Calculated properties

With r²SCAN, we obtain for monoclinic Nb₄Mo₂C₅ (C2/m, No. 12) a net spin moment of 0.00 μB/atom.
With r²SCAN, we obtain for Mn2Fe2BSbAs (P4/m) a net spin moment of 1.50 μB/atom.
Calculations on orthorhombic AgHg₃ (Cmcm, No. 63) with r²SCAN yield a net spin moment of 0.00 μB/atom.
Calculations on orthorhombic Ca₁₂Cr₁₁TaO₄₈ (C222, No. 21) with r²SCAN+U (remark: the magnetic order is undecided) yield a net spin moment of 0.01 μB/atom.
Calculations on orthorhombic CdBe₂Se₃ (Fdd2, No. 43) with r²SCAN yield a net spin moment of 0.00 μB/atom.
With r²SCAN, we obtain for orthorhombic Ta₂ReFeAl₂ (Cmcm, No. 63) (remark: the magnetic order is undecided) a net spin moment of 0.32 μB/atom.
Calculations on orthorhombic GeO (P2₁2₁2₁, No. 19) with r²SCAN yield a net spin moment of 0.00 μB/atom.
Calculations on MgAl4Sb5 (I-4) with r²SCAN yield a net spin moment of 0.00 μB/atom.
With HSEsol, we obtain for wurtz-stannite Li₂CdGeO₄ a net spin moment of 0.00 μB/atom.
With r²SCAN, we obtain for triclinic Be₄HgPo₃Te₂ (P1, No. 1) a net spin moment of 0.00 μB/atom.
With r²SCAN, we obtain for Na6Hf6Ta15N28 (P-3) a net spin moment of 0.00 μB/atom.
With r²SCAN, we obtain for tetragonal W₅Ge₃ (I-4m2, No. 119) a net spin moment of 0.00 μB/atom.
Calculations on BaAgCuGeS4 (I-4) with r²SCAN+rVV10 yield a net spin moment of 0.00 μB/atom.
Calculations on monoclinic Ca₁₅Eu(O₂)₁₆ (Cm, No. 8) with r²SCAN (remark: the magnetic order is undecided) yield a net spin moment of 0.15 μB/atom.
Calculations on rhombohedral KBe₆IBr₁₂ (R-3, No. 148) with r²SCAN+rVV10 yield a net spin moment of 0.00 μB/atom.
Calculations on trigonal NaAl₂TaN₄ (P-3m1, No. 164) with r²SCAN+rVV10 yield a net spin moment of 0.00 μB/atom.
With r²SCAN, we obtain for Ca8W7TeO32 (P-4) a net spin moment of 0.00 μB/atom.
Calculations on L12 PtAu₃ with r²SCAN yield a net spin moment of 0.00 μB/atom.
Calculations on orthorhombic MnHf₂N₄ (Pnnm, No. 58) with r²SCAN (remark: the magnetic order is undecided) yield a net spin moment of 0.43 μB/atom.
With r²SCAN, we obtain for rhombohedral Fe₃O₃(AsO₄) (R3m, No. 160) a net spin moment of 0.00 μB/atom.
Calculations on tetragonal ZrNi₈InGa₆ (P4/mmm, No. 123) with r²SCAN+rVV10 yield a net spin moment of 0.00 μB/atom.
Calculations on tetragonal Mn₅Si₂ (P4₁2₁2, No. 92) with r²SCAN (remark: the magnetic order is undecided) yield a net spin moment of 0.14 μB/atom.
With r²SCAN, we obtain for hexagonal YPt₆Ga₄ (P-6m2, No. 187) a net spin moment of 0.00 μB/atom.
With r²SCAN, we obtain for Hf5Ta2C6O2 (R-3m) a net spin moment of 0.00 μB/atom.